Compound & Space group & System & Method & Remark & Surface energy [J m-2] \\
\hline
σ-Ni2P2O7 & P21/c & (010) surface, 9.8 Å film & CHGNet 0.3.0 (machine-learned potential) & not the ground state & 0.4 \\
Pb$_3$Sn$_2$S$_4$Se & I4mm & (100) face, film thickness 8.3 Å & GGA-PBEsol & - & 0.3 \\
magnesium sulphide (MgS) & P6$_3$mc & (10-10) face, film thickness 6.9 Å & r²SCAN & - & 0.7 \\
Rh$_3$In & Pmmn & (100) face, film thickness 9.0 Å & HSE & doubtful: it includes the strain energy of another functional's geometry & 1.5 \\
RhCoNiAl3 & P3m1 & (11-20) surface, 4.1 Å film & PET-OMat-S (machine-learned potential) & - & 1.8 \\
Ir$_3$Sn$_4$ & R-3m & (10-11) face, film thickness 10.7 Å & r²SCAN & - & 1.1 \\
YIr$_4$Ga$_6$ & I-42m & (001) face, film thickness 9.2 Å & r²SCAN & - & 1.7 \\
Co$_2$NiAl & R3m & (11-20) face, film thickness 5.1 Å & MEAM (force field) & - & 1.7 \\
Sc$_2$MoSi$_2$ & P4/mbm & (100) face, film thickness 13.3 Å & r2SCAN+SOC & doubtful: it includes the strain energy of another functional's geometry & 2.3 \\
Cs$_3$H$_2$F & I4/mmm & (100) face, film thickness 10.8 Å & rSCAN & doubtful: it includes the strain energy of another functional's geometry & 0.2 \\
ordered Hg$_{0.25}$Zn$_{0.75}$S & P3m1 & (11-20) face, film thickness 3.9 Å & HISS & doubtful: it includes the strain energy of another functional's geometry & 0.3 \\
La2Rh2Au & P4/mbm & (100) surface, 3.7 Å film & N12 & doubtful: it includes the strain energy of another functional's geometry & 1.1 \\